First-principles data

compound & symmetry & case & theory & d$_{min}$(He-Ti) [Å] & d$_{min}$(He-Al) [Å] & He–vacancy distance (vacancy on the nearest ideal Al site) [Å] \\
\hline
tetragonal TiAl$_3$ & I4/mmm, #139 & helium trapped by the aluminum vacancy, the lowest of the inequivalent Al sites, He next to 4 Ti and 8 Al & r2SCAN & 2.73 & 2.89 & 0.00 \\